Q: What does DFT (r2SCAN) give for a neutral Rh vacancy (site 2 of 2) in Rh (P63/mmc) (36-atom cell, from the pure elements)?
A: The formation enthalpy is 1.9 eV.

Q: What does DFT (PBE) give for the (001) surface of Cr2VTe4 (C2/m) (18.4 Å film)?
A: The mean nearest-neighbour distance is 2.696 Å, the vertical distance between the film's topmost and bottommost nuclei is 17.59 Å and the minimum atomic pair distance r_min is 2.573 Å.